Calculated properties

| Crystal | Symmetry | System | Method | Remark | Result |
|---|---|---|---|---|---|
| Ga4Al3N7 | R3m | - | HSE06 hybrid DFT | - | atomic volume 8.8 Å³/atom |
| rhombohedral BeHg<sub>2</sub>Zn<sub>2</sub>Se<sub>5</sub> | R3m | - | DFT (PBEsol) | - | E<sub>f</sub> -0.44 eV atom⁻¹ |
| Be4FeSi | F-43m | - | r2SCAN meta-GGA | - | hole effective mass m<sub>h</sub>* harmonically averaged over directions 1.606 mₑ; Hill-averaged shear modulus G<sub>H</sub> 174.3 GPa; E<sub>Hill</sub> 398.2 GPa; stiffness matrix element C11 452.2 GPa; stiffness matrix element C12 52.16 GPa |
| orthorhombic manganese tetraboride (MnB<sub>4</sub>) | Immm | up-up-down magnetic order | HSE06 hybrid DFT | doubtful: it includes the strain energy of another functional's geometry | energy relative to the solution from a ferromagnetic initial guess -17.21 meV per Mn atom |
| tetragonal Ca<sub>2</sub>MgSi<sub>2</sub>Se<sub>7</sub> | P-42<sub>1</sub>m | - | DFT (PBEsol) | doubtful | hole effective mass m<sub>h</sub>* harmonically averaged over directions 0.503 mₑ |
| rhombohedral sodium hexafluorotantalate (NaTaF<sub>6</sub>) | R-3m | - | HSE06 hybrid DFT | - | theoretical band gap 8.33 eV |
| Ag2Tl | Cmcm | - | r2SCAN meta-GGA | doubtful: two programs disagree under PBEsol | lattice parameter a 9.641 Å |
| monoclinic Ag<sub>2</sub>SbInTe<sub>4</sub> | C2 | in the unit cell of Ag<sub>2</sub>SbGaTe<sub>4</sub> | r2SCAN meta-GGA | - | hole effective mass m<sub>h</sub>* harmonically averaged over directions 0.620 mₑ |
| TiRuO3 | R3c | - | EV93 | - | effective mass of electrons 1.53 mₑ |
| monoclinic InGeBi | Cm | - | DFT (PBEsol) | - | electronic density of states near the Fermi level (within about 0.2 eV) 0.444 states/eV per atom; Hill-averaged shear modulus G<sub>H</sub> 16.87 GPa; E<sub>Hill</sub> 45.61 GPa; Poisson's ratio (Hill) 0.352; v<sub>L</sub> (polycrystal) 2.938 km/s; polycrystalline shear wave velocity 1.404 km/s |
| calcite-type indium orthoborate | - | -1% strain applied along the [1-100] axis | GLLB-SC | - | theoretical minimum direct energy gap 5.736 eV |
| C24H28N2O4 | C2/c | at 2 GPa | r2SCAN+rVV10 | - | effective mass of electrons 1.39 mₑ |